Computed values

| Formula | Space group | Case | Functional | Remark | Result |
|---|---|---|---|---|---|
| Sc3ZrAl8(0001) | R3m, No. 160 | terminated by 3 Al, with Zr beneath and, on the other side, Sc-terminated, with Al, Sc, 3 Al and Sc beneath | r²SCAN | - | avg. surface energy γ_s 1.42 J/m²; directionally averaged mean tensile surface stress f 1.4 N/m |
| C12H18Br4 | Cc, No. 9 | substitutional Se impurity at the Br site, site 4a at 0.29 0.46 0.64, in equilibrium with the phases into which the crystal would decompose | r²SCAN+rVV10 with HSE06 band edges | - | formation energy with the Fermi level at midgap 1.47 eV |
| Mg4TiN4 | P-1, No. 2 | Mg-on-Ti antisite defect | r²SCAN with HSE06 band edges | further charges may be stable | transition level ε(0/-) measured from the VBM 0.89 eV; transition level ε(0/-) measured down from the CBM 1.89 eV; transition level ε(-/2-) measured from the VBM 1.69 eV; transition level ε(-/2-) measured down from the CBM 1.09 eV |
| HfSiO4 | I4_1/amd, No. 141 | pair made of an O-site vacancy and a Si-on-Hf antisite defect | HSE06 | - | pair binding energy (Fermi level in the middle of the gap, energy cost of separating the pair) 0.74 eV; pair binding energy (neutral defects, energy cost of separating the pair) 0.43 eV |
| HfZrO4 | Pc | vacancy of Zr next to interstitial H, an ordered alloy | HSE06 | the host may rearrange around v_Zr–H_i(+2); a lower state of v_Zr–H_i(+2) may be missing; v_Zr(0) can rearrange into a lower defect; the host may rearrange around v_Zr(0); v_Zr can rearrange into a lower defect | pair binding energy (Fermi level at the host's own trapped hole's level, energy cost of separating the pair) 1.58 eV |
| La3ZnGaSe7 | P6_3, No. 173 | substitutional Si impurity at the Ga site, in the growth that favours it most | r²SCAN+rVV10 with HSE06 band edges | further charges may be stable | energy of formation for net charge +1 with the electron chemical potential at the VBM -0.96 eV |
| Sr4Hf1.857Ti1.143O10 | I4/mmm | random alloy | r²SCAN | - | alloy formation energy relative to the end members 0.8 meV per atom; regular-solution interaction parameter 0.020 eV per shared site; density ρ 6.39 g/cm³; (V − V_Vegard)/V_Vegard -0.3 % |
| Ag2CdSiTe4 | I-42m, No. 121 | substitutional Li impurity at the Cd site, in the growth that favours it most | r²SCAN+rVV10 with HSE06 band edges | - | energy of formation for net charge 0 with the electron chemical potential at the VBM 0.53 eV; energy of formation for net charge -1 with the electron chemical potential at the VBM 0.57 eV |